First-principles data

When an ordered monolayer of the carboxylic acid C13H23F3O2 (R-COOH → RCOO* + ½ H2, R = 12,12,12-trifluorododecyl) on bare Al(111) substrate (3.63 molecules per nm², 1 per cell) is calculated with optB88-vdW on rev-vdW-DF2 geometries (remark: this kind of calculation missed its lab check; such changes were mostly too negative; noisy by about 0.05 eV; a thicker slab binds a little more weakly), the overlayer-induced change in work function ΔW is -0.32 eV.